Calculated properties

AgTaO3 (space group R-3c), Zr substituting for Ta, 1 in 8 / DD-PBE0 (remark: doubtful) / total spin moment ms of the cell: 1 Bohr magnetons
Bi₂TiO₅ (space group Cmc2₁), phosphorus substitutional on oxygen (1-fold site), 1 in every 20 substituted / r²SCAN+D3(BJ) / total spin moment ms of the cell: 1 Bohr magnetons / maximum site-projected spin moment: 0.472 Bohr magnetons